First-principles data

Task: estimate the DFT-PBEsol result for the band of the O-H stretch of weakly hydrogen-bonded OH bonded to Si (the higher in wavenumber of 2 such; one mode per cell) at the reacting site after the step Zn-O-H* + HfCl4 → Zn-O-HfCl3* + HCl (earlier: ZnMe2 binds at O-H and loses Me as CH4, then H2O replaces the grafted group's Me with OH, releasing CH4) on low-cristobalite SiO2(101) (single-silanol coverage: 4.9 nm⁻²) (slab model with a cell area of 1.6 nm²) (remark: not checked against measurements; the product may have lower forms).
Answer: IR intensity per cell with the field normal to the surface 2.8 km/mol

Q: What does DFT-PBEsol give for the band of the antisymmetric N-C stretch of CH3 bonded to N (one mode per cell) at the reacting site after the step N-H* + SiMe2(NMe2)2 → N-SiMe2(NMe2)* + HNMe2 on β-Si3N4(0001) functionalized with NH2 at 6.0/nm² and NH at 6.0/nm² (slab model with a cell area of 1.5 nm²) (remark: not checked against measurements; the product may have lower forms; rough, from few k-points)?
A: The infrared band strength per cell, summed over the two in-plane axes is 51 km/mol.

Q: What does rev-vdW-DF2 give for the band of the twist of NH2 bonded to two Mo (one mode per cell) at the reacting site before the step NH2* → NH* + H* (earlier: NH2 is adsorbed alone) on clean Mo(110) surface (slab model with a cell area of 1.1 nm²) (remark: not checked against measurements)?
A: The IR intensity per cell with the field normal to the surface is 0.0 km/mol.

Task: estimate the DFT-PBEsol result for the band of the rock of CH3 bonded to three Ru (2 modes per cell) at the reacting site after the step NMe2* → NMe* + CH3* (earlier: NMe2 is adsorbed alone) on bare Ru(0001) (1.0 nm² cell) (remark: not checked against measurements; the product may have lower forms).
Answer: IR intensity per cell with the field normal to the surface 0.0 km/mol

Q: What does rev-vdW-DF2 give for the band of the Al-O stretch of OH bonded to two Al (3 modes per cell) at the reacting site after the step O-H* + HfI4 → O-HfI3* + HI on hydroxylated α-Al2O3(0001) (15.3 bridging OH/nm²) (slab model with a cell area of 1.4 nm²) (remark: not checked against measurements; the product may have lower forms; less sure, as it couples to atoms that were held)?
A: The IR intensity per cell with the field normal to the surface is 21 km/mol.

Task: estimate the r2SCAN+rVV10 result for the band of the O-H stretch of OH bonded to Si (8 modes per cell) at the reacting site before the step O-H* + HfCl4 → O-HfCl3* + HCl on Si(111), with one OH on each top Si atom (1.2 nm² cell) (remark: not checked against measurements; an idealized termination).
Answer: IR intensity per cell with the field normal to the surface 130 km/mol

Task: estimate the rev-vdW-DF2 result for the band of the Rh-N stretch of NH2 bonded to N and Rh (mixed with the skeletal bend at NH bonded to N and two Rh; one mode per cell) at the reacting site after the step N2H4 → NHNH2* + H* (N2H4 dissociates at a bond to H) on clean Rh(111) surface (slab model with a cell area of 1.0 nm²) (remark: not checked against measurements; the product may have lower forms).
Answer: IR intensity per cell with the field normal to the surface 0.2 km/mol

Task: estimate the DFT-PBEsol result for the band of the symmetric C-H stretch of CH3 bonded to Ir (one mode per cell) at the reacting site before the step Me* → CH2* + H* (earlier: Me is adsorbed alone) on clean Ir(111) surface (slab model with a cell area of 1.0 nm²) (remark: not checked against measurements).
Answer: IR intensity per cell with the field normal to the surface 1.9 km/mol

Q: What does DFT-PBEsol give for the band of the bend of CH bonded to two C and Hf (the 5th highest in wavenumber of 6 such; 4 modes per cell) at the reacting site after the step O-H* + HfCp2Cl2 → O-Hf(C5H5)2Cl* + HCl on hydroxylated (-111) face of monoclinic-phase HfO2 with singly coordinated OH at 2.3 nm⁻² and bridging OH at 2.3 nm⁻² (slab model with a cell area of 1.3 nm²) (remark: not checked against measurements; the product may have lower forms)?
A: The IR intensity per cell with the field normal to the surface is 2.8 km/mol.